Simulation summary

tetragonal Ba₂IrO₄ (I4/mmm, tetragonal), -1% biaxial strain in the (001) plane | PBEsol | mean atomic volume 15 Å^3/atom
orthorhombic AlGaS₂Te (Pmm2, orthorhombic), +4.5% shear strain between [100] and [001] | TM (remark: doubtful) | average electron effective mass 0.52 m_0
hexagonal TaVGe (P6̄2m, hexagonal) | PET-OMat-S (machine-learned potential) | elastic modulus C44 115.5 GPa | VRH Poisson's ratio 0.319 | longitudinal sound speed in the polycrystalline material 5.224 km s⁻¹ | S-wave velocity of the polycrystalline material 2.694 km s⁻¹ | elastic-constant Debye temperature TD 360.7 K
orthorhombic Pd₂B (Pnnm, orthorhombic) | PBEsol | D(E) averaged from about 0.2 eV below to about 0.2 eV above EF 0.269 states/eV per atom
tetragonal CsRb₂MnO₄ (I4̄, tetragonal) | PBEsol (remark: without LO-TO splitting) | ω_max(Γ) 780 cm^-1
orthorhombic VPtGa (Cmcm, orthorhombic) | HSE06 | calculated energy gap 0.0 eV
trigonal La₃In₂Ga (P3̄m1, trigonal) | HSE06 | calculated energy gap 0.0 eV
Mn3Co4Si (I4/mmm) | optPBE-vdW | D(E) averaged from about 0.2 eV below to about 0.2 eV above EF 0.577 states/eV per atom | spin polarization near EF 97.85 % | largest local spin magnetic moment μ_spin 2.923 μB
triclinic Co₈P₈Te₅Se₃ (P1, triclinic), -1% biaxial strain in the (001) plane | evGW0@r2SCAN | calculated min. direct gap 1.302 eV
B2 RhTi (Pm-3m) | r²SCAN | mass density 8.448 g/cm3 | average nearest-neighbor distance 2.680 Å | cell parameter a 3.095 Å | mean Ti-site bond distance (CN = 8) 2.680 Å; vs experiment: a = 3.126 Å (CsCl type, 1273 K, X-ray diffraction); RhTi (phase not stated): density = 8.31 g/cm³
tetragonal ordered Ba₀.₅Ca₀.₅Te (P4/mmm, tetragonal) | PET-OMAD-S (machine-learned potential) | E_form -1.6 eV atom⁻¹
trigonal La₂STeH₂ (P3̄m1, trigonal), +3% uniaxial strain along [1-100], other dimensions held | DD-RSH-CAM | calculated energy gap 2.6 eV